Task: estimate the DFT (r2SCAN) result for a pair made of fluorine at the oxygen position and gallium at the zirconium position (F_O–Ga_Zr) in monoclinic zirconium dioxide (charge state -2, at the O site coordinated by 3 Zr at 2.05–2.16 Å) (remark: such values missed their lab check, which had only other elements).
Answer: initial-state Zr 3d binding-energy shift from the perfect crystal (one atom 2.8 Å from the defect's centre) -0.22 eV, initial-state Zr 3d binding-energy shift from the perfect crystal (one atom 3.1 Å from the defect's centre) -0.15 eV, initial-state Zr 3d binding-energy shift from the perfect crystal (one atom 3.3 Å from the defect's centre) -0.55 eV, initial-state Zr 3d binding-energy shift from the perfect crystal (one atom 3.5 Å from the defect's centre) -0.59 eV and initial-state Zr 3d binding-energy shift from the perfect crystal (one atom 4.0 Å from the defect's centre) -0.50 eV